Computed values

Within r2SCAN, Ca3Au4Ga4 [Immm] is found to have an E_f of -0.70 eV atom⁻¹.
monoclinic Cr2 Ir1 V8 [C2/m, monoclinic] was studied in r2SCAN, where its average volume per atom equals 12.9 Å3/atom.